compound & space group & case & method & remark & γ_surf [J/m²] & experiment \\
\hline
PbSb2O6-type SrSb2O6 (11-20) surface & - & film thickness 5.4 Å & PET-OMat-S+D3(BJ) (machine-learned potential) & - & 1.24 & - \\
orthorhombic PdNiSi2 (100) surface & Pmn21 & film thickness 6.8 Å & revPBE & doubtful: it includes the strain energy of another functional's geometry & 1.56 & - \\
monoclinic IrCoGeSi (100) surface & P21 & film thickness 9.2 Å & optB88-vdW & doubtful: it includes the strain energy of another functional's geometry & 1.63 & - \\
RbAlO2 & Pna21 & (010) surface, 11.9 Å film & DFT-PBEsol & doubtful: it includes the strain energy of another functional's geometry & 1.15 & - \\
tetragonal PdPb2 (101) surface & I4/mcm & film thickness 4.4 Å & DFT (r2SCAN) & doubtful: it includes the strain energy of another functional's geometry & 0.53 & - \\
orthorhombic Fe3Co (010) surface & Cmmm & film thickness 4.0 Å & DFT-PBEsol & - & 2.69 & - \\
rhombohedral InAlNSb (11-20) surface & R3m & film thickness 7.9 Å & DFT-PBE & - & 0.26 & - \\
Na3BiO4 & I-42m & (100) surface, 13.1 Å film & DFT (LDA) & doubtful: it includes the strain energy of another functional's geometry & 0.87 & - \\
beta-Si3N4 & P63/m & (0001) surface, 5.8 Å film & PET-MAD-S 1.6 (machine-learned potential) & - & 2.89 & Si3N4 (phase not stated): mean surface energy 1.8 J/m² (clean powder) \\
alpha-Li2O (111) surface & - & film thickness 13.4 Å & DFT-PBEsol & doubtful: it includes the strain energy of another functional's geometry & 0.63 & - \\
bcc Au (111) surface & - & film thickness 17.8 Å & EAM (force field) & - & 1.15 & Au (Fm-3m): mean surface energy 1.41 J/m² (near melting point) \\
Ca2Ge2Se3Te3 & Cm & (010) surface, 4.8 Å film & PW91 & doubtful: it includes the strain energy of another functional's geometry & 0.16 & - \\
orthorhombic TiNiSi2 (001) surface & Pmmn & film thickness 4.8 Å & PET-OMat-S (machine-learned potential) & - & 0.98 & - \\
rhombohedral K4ZnAs2 (11-20) surface & R-3m & film thickness 8.5 Å & DFT (r2SCAN) & doubtful: it includes the strain energy of another functional's geometry & 0.35 & - \\
MgCdSe2 & R-3m & (11-20) surface, 3.9 Å film & DFT-PBE & doubtful: it includes the strain energy of another functional's geometry & 0.45 & - \\
ZrO2 & P42/nmc & (100) surface, 10.8 Å film & DFT-PBEsol & - & 1.17 & ZrO2 (tetragonal, P42/nmc): mean surface energy 0.9 J/m² (powder, nanostructure, surface enthalpy, nanocrystalline, area from XRD crystallite size, oxide melt solution calorimetry) \\
FeB-type TiSi & Pnma & (001) surface, 5.0 Å film & DFT-PBE & doubtful: it includes the strain energy of another functional's geometry & 2.35 & - \\
monoclinic ordered In0.6Al0.4As0.8Sb0.2 (010) surface & Cm & film thickness 6.4 Å & PET-OMat-S (machine-learned potential) & - & 0.52 & - \\
fluorite-type AuIn2 (110) surface & - & film thickness 4.6 Å & PET-OMAD-S (machine-learned potential) & - & 0.67 & - \\
trigonal Al2BAs3 (11-20) surface & P3m1 & film thickness 5.8 Å & DFT-PBE & - & 0.48 & - \\
α-quartz SiO2 (0001) surface & - & film thickness 7.3 Å & DFT (LDA) & doubtful: it includes the strain energy of another functional's geometry & 2.51 & SiO2 (quartz, P3121): mean surface energy 0.78 J/m² (powder) \\
monoclinic ordered Ga0.4Al0.6As0.6Sb0.4 (010) surface & Cm & film thickness 6.3 Å & DFT-PBE & - & 0.59 & - \\
tetragonal LiTiO2 (100) surface & I41/amd & film thickness 6.1 Å & DFT (r2SCAN) & - & 1.11 & - \\
TaNbBi2 & Imm2 & (010) surface, 5.8 Å film & WC & doubtful: it includes the strain energy of another functional's geometry & 1.04 & - \\
CoPd & R-3m & (11-20) surface, 9.4 Å film & PET-OMat-S (machine-learned potential) & - & 1.68 & - \\
tetragonal LaB5P (110) surface & P4mm & film thickness 5.9 Å & PET-OMat-S (machine-learned potential) & - & 2.03 & - \\
Ga2Al3P3As2 & Imm2 & (100) surface, 4.0 Å film & DFT-PBE & - & 0.59 & - \\
orthorhombic TiMoSi2 (100) surface & Pmn21 & film thickness 5.9 Å & DFT-PBE & doubtful: it includes the strain energy of another functional's geometry & 1.93 & - \\
CrS2 & I-42d & (110) surface, 7.2 Å film & DFT (LDA) & doubtful: it includes the strain energy of another functional's geometry & 0.03 & - \\
AlB2-type MgB2 (11-20) surface & - & film thickness 4.6 Å & PBE+D3(BJ) & doubtful: it includes the strain energy of another functional's geometry & 3.04 & - \\
Ga5As4Sb & Cm & (010) surface, 4.1 Å film & PET-MAD-S 1.6 (machine-learned potential) & - & 0.52 & - \\
monoclinic TiGe2O6 (001) surface & C2 & film thickness 5.8 Å & DFT (LDA) & doubtful: it includes the strain energy of another functional's geometry & 1.49 & - \\